r2SCAN+D4 run on monoclinic As₂O₃ (diarsenic trioxide) (space group C2) finished: ρ = 3.63 g/cm^3, signed distance to the hull of all other phases (positive above) = 26 meV/atom [lab value: As2O3 (arsenolite, Fd-3m): density 3.86 g/cm³ (298 K)]